First-principles data

Within scalar-relativistic Hartree-Fock, an isolated B⁰–Sc⁰ atom pair (lowest-energy state found, classical scattering from the repulsive branch, as a function of c.m. collision energy) (remark: not checked against measurements) is found to have a momentum-transfer cross section (at 100 eV) of 1.92 Å², a momentum-transfer cross section (at 300 eV) of 1.04 Å², a momentum-transfer cross section (at 1000 eV) of 0.417 Å² and a momentum-transfer cross section (at 3000 eV) of 0.160 Å².
Within scalar-relativistic Hartree-Fock, an isolated I⁰–W⁰ atom pair (lowest-energy state found, classical scattering from the repulsive branch, as a function of c.m. collision energy) (remark: not checked against measurements) is found to have a momentum-transfer cross section (at 100 eV) of 6.05 Å², a momentum-transfer cross section (at 300 eV) of 3.83 Å², a momentum-transfer cross section (at 1000 eV) of 2.15 Å² and a momentum-transfer cross section (at 3000 eV) of 1.20 Å².
an isolated pair of neutral B and Bi atoms (lowest electronic state found, classical scattering by the repulsive part of the potential, by centre-of-mass energy) was studied in scalar-relativistic LDA (remark: not checked against measurements), where its momentum-transfer cross section (at 100 eV) equals 2.89 Å², its momentum-transfer cross section (at 300 eV) equals 1.67 Å², its momentum-transfer cross section (at 1000 eV) equals 0.809 Å² and its momentum-transfer cross section (at 3000 eV) equals 0.365 Å².
Within scalar-relativistic LDA, an isolated pair of neutral In and Tl atoms (lowest electronic state found, classical scattering by the repulsive part of the potential, by centre-of-mass energy) (remark: not checked against measurements) is found to have a momentum-transfer cross section (at 100 eV) of 5.82 Å², a momentum-transfer cross section (at 300 eV) of 3.86 Å², a momentum-transfer cross section (at 1000 eV) of 2.22 Å² and a momentum-transfer cross section (at 3000 eV) of 1.25 Å².
Within scalar-relativistic ωB97M-V, an isolated pair of neutral F and Co atoms (lowest electronic state found, classical scattering by the repulsive part of the potential, by centre-of-mass energy) (remark: not checked against measurements) is found to have a momentum-transfer cross section (at 100 eV) of 2.22 Å², a momentum-transfer cross section (at 300 eV) of 1.26 Å², a momentum-transfer cross section (at 1000 eV) of 0.624 Å² and a momentum-transfer cross section (at 3000 eV) of 0.284 Å².
Within scalar-relativistic r²SCAN, an isolated Al⁰–Zr⁰ atom pair (lowest-energy state found, classical scattering from the repulsive branch, as a function of c.m. collision energy) (remark: not checked against measurements) is found to have a momentum-transfer cross section (at 100 eV) of 3.84 Å², a momentum-transfer cross section (at 300 eV) of 2.17 Å², a momentum-transfer cross section (at 1000 eV) of 1.04 Å² and a momentum-transfer cross section (at 3000 eV) of 0.488 Å².
an isolated Kr⁰–Nb⁰ atom pair (lowest-energy state found, classical scattering from the repulsive branch, as a function of c.m. collision energy) was studied in scalar-relativistic Hartree-Fock (remark: not checked against measurements), where its momentum-transfer cross section (at 100 eV) equals 5.13 Å², its momentum-transfer cross section (at 300 eV) equals 3.10 Å², its momentum-transfer cross section (at 1000 eV) equals 1.60 Å² and its momentum-transfer cross section (at 3000 eV) equals 0.835 Å².
Within scalar-relativistic LDA, an isolated Na⁰–Ni⁰ atom pair (lowest-energy state found, classical scattering from the repulsive branch, as a function of c.m. collision energy) (remark: not checked against measurements) is found to have a momentum-transfer cross section (at 100 eV) of 2.63 Å², a momentum-transfer cross section (at 300 eV) of 1.53 Å², a momentum-transfer cross section (at 1000 eV) of 0.726 Å² and a momentum-transfer cross section (at 3000 eV) of 0.336 Å².
Within scalar-relativistic MP2, an isolated Ga⁰–Pd⁰ atom pair (lowest-energy state found, classical scattering from the repulsive branch, as a function of c.m. collision energy) (remark: not checked against measurements) is found to have a momentum-transfer cross section (at 100 eV) of 4.30 Å² and a momentum-transfer cross section (at 300 eV) of 2.76 Å².
Within scalar-relativistic LDA, an isolated He⁰–Br⁰ atom pair (lowest-energy state found, classical scattering from the repulsive branch, as a function of c.m. collision energy) (remark: not checked against measurements) is found to have a momentum-transfer cross section (at 100 eV) of 1.44 Å², a momentum-transfer cross section (at 300 eV) of 0.708 Å², a momentum-transfer cross section (at 1000 eV) of 0.262 Å² and a momentum-transfer cross section (at 3000 eV) of 0.0938 Å².
Within scalar-relativistic ωB97M-V, an isolated Se⁰–Tl⁰ atom pair (lowest-energy state found, classical scattering from the repulsive branch, as a function of c.m. collision energy) (remark: not checked against measurements) is found to have a momentum-transfer cross section (at 100 eV) of 5.05 Å², a momentum-transfer cross section (at 300 eV) of 3.29 Å², a momentum-transfer cross section (at 1000 eV) of 1.89 Å² and a momentum-transfer cross section (at 3000 eV) of 1.03 Å².
an isolated Na⁰–S⁰ atom pair (lowest-energy state found, classical scattering from the repulsive branch, as a function of c.m. collision energy) was studied in scalar-relativistic ωB97M-V (remark: not checked against measurements), where its momentum-transfer cross section (at 100 eV) equals 2.45 Å², its momentum-transfer cross section (at 300 eV) equals 1.36 Å², its momentum-transfer cross section (at 1000 eV) equals 0.622 Å² and its momentum-transfer cross section (at 3000 eV) equals 0.245 Å².